First-principles data

Crystal; Symmetry; System; Method; Calculated energy band gap [eV]
Pd5Pt; P4/mmm; -; HSE06; 0.00
Y2PtAu; P4/mmm; -; HISS; 0.00
SnSi3; P-4m2; -3% uniaxial strain along [100]; HSE06; 0.41
disilicon dinitride oxide; Cmc21; shear strain of +3.38% between the [001] and [100] directions; SCAN; 5.55
AlBN2; Pmc21; at 4 GPa; HSE06; 5.57
SnGe; P63mc; -; TASK; 0.00
Cr2Mn; Cmcm; -; r2SCAN+rVV10; 0.00
LaSrPdAg; Amm2; -; r²SCAN; 0.00
barium aluminum tantalate; P4/mmm; -; HISS; 3.14
CuAgIn2Se2Te2; P1; -; HSE06; 0.83
CaMnRhP2; I-4m2; uniaxial [100] strain of -0.5%; LDA; 0.00
Se2S; C2; -; HSE06+D3(BJ); 2.11